Compound  Symmetry  System  Theory  Remark  Result
H2 on Ru/Si-terminated RuSi(110) (CsCl type) with 6.2 P/nm² precoverage  -  0.97 nm² surface supercell  rev-vdW-DF2  -  length of the H–H bond in the adsorbed state 0.75 Å
the gas-phase dissociative ionization e⁻ + Y(OH)(OiPr)2 → Y(OiPr)2 + OH⁺ + 2 e⁻  -  -  B2GP-PLYP-D3(BJ)//ωB97X-D3(BJ)  not checked against measurements  thermochemical onset at 0 K 18.14 eV
a shorted capacitor of wurtzite ZnO (0001) between Ni(111) electrodes  -  8 cation planes thick, fcc Ni strained to fit the film, abrupt single-domain model, planes counted from the interface that the polarization points away from  r2SCAN+rVV10  not checked against measurements  layer-resolved density of states at EF for cation layer 7 0.0070 per eV per cation; layer-resolved density of states at EF for cation layer 8 0.034 per eV per cation
HfH(NH2)Cl2(a) → HfH(NH2)Cl(a) + Cl(a) on HfN(100)-Hf/N  -  -  harmonic transition-state theory on rev-vdW-DF2  this method missed its lab check on barriers  decadic logarithm of the forward rate coefficient in s⁻¹ at 200 °C 3.1; decadic logarithm of the forward rate coefficient in s⁻¹ at 300 °C 4.8; decadic logarithm of the forward rate coefficient in s⁻¹ at 400 °C 6.0; log10(k_rev/s⁻¹) at 300 °C, per site at unit coverages 10.5
zinc-blende ZnSe  -  hydrogen at the selenium position, off-centre H configuration, q = +1, n_def = 1 × 10^20 cm^-3, phonon–electron scattering omitted  r2SCAN + T-matrix and Boltzmann transport  this method missed its lab check on dopants that give free carriers; the defect's scattering is probably a little low  lattice thermal conductivity at 300 K with defect scattering from force-constant changes only 9.54 W/(m·K)
bare a-Al2O3  -  surface Al atom (bonded to 3 O, and to C of the adsorbate; level with the adsorbate-free surface's top heavy atom) beside intact adsorbed InMe3, 0.90 nm⁻² coverage  r2SCAN ΔSCF on r2SCAN+rVV10 geometries  its lab check passed, but had no case like this; one small patch, and a learned potential made the glass; partly dissociated, with a bond stretched by over 18%; at best metastable, as a reacted form is lower  ΔBE(Al 2p3/2) vs. the substrate peak -1.23 eV; Al 2p3/2 core-level shift excluding final-state screening, relative to the same line of the substrate -1.33 eV; core-hole screening contribution to the Al 2p3/2 BE shift relative to the substrate signal 0.10 eV
V_As–S pair near the Al2O3/In0.5Ga0.5As(001) heterointerface, cation-terminated substrate  -  2.0 Å into In0.5Ga0.5As from interface 1 (cation-terminated top (001) face of In0.5Ga0.5As, in contact with Al2O3)  TASK  one site in one model; shallow levels aren't counted  charge state stable throughout the band gap of In0.5Ga0.5As 1 e
decomposition of adsorbed Ru(acac)3 to adsorbed Ru(acac)2 and adsorbed acetylacetonate on the ruthenium (0001) surface precovered with 5.0 oxygen atoms per square nanometer  -  1.59 nm² cell, acac: acetylacetonate  rev-vdW-DF2  the barrier may be far too high, as the path may not begin at the reactant's lowest pose; DFT didn't follow the whole path  stretched Ru-O bond length in the TS geometry (bond breaking) 2.11 Å; TS imaginary mode frequency with a frozen slab (absolute value) 17 cm-1; net Bader charge of the adsorbate at the transition state -0.95 e; E_ZPE(TS) − E_ZPE(IS) 0.05 eV
CoSi2  Fm-3m  In migration by the vacancy mechanism, on Si's site, paired with a vacancy of Si  r2SCAN  not checked against measurements; activation energies built on it missed their lab check  in-plane migration barrier, (1-11) plane 1.72 eV; upper bound on the 3D migration barrier 1.74 eV; E_saddle,max (solute hops) − E_min (solute–vacancy pair) 1.72 eV
Al8SbAs7  F-43m  C on Sb's site, an ordered alloy  r2SCAN  -  QTAIM charge of the C atom with the defect in the -1 charge state -2.94 e
amorphous In-Ga-Zn oxide (In:Ga:Zn = 3:2:1)  -  Ga atom (bonded to 4 O at 1.83 to 1.89 Å) (the higher in coupling of 2 such), defect-free, quenched sample 8  LAK on r2SCAN geometries  such values missed their lab check; a learned potential made the glass  gallium-71 quadrupolar coupling C_Q 15.5 MHz
Si  Fd-3m  interstitial Li at the 90° Shockley partial, Burgers vector 1/6⟨112⟩, line along ⟨110⟩, glide plane (111), core structure: glide set, with the double-period reconstruction, one defect per 15.4 Å of line  r2SCAN  -  distance between Li and its closest neighboring atom at the core, charge +1 2.62 Å; Löwdin atomic charge of Li at the dislocation core (defect charge state +1) 0.75 e; distance of the lowest-energy site from the dislocation core centre, charge state +1 1.9 Å; excess Voronoi volume of its most stable site in the clean dislocation core, for charge state +1 3.4 %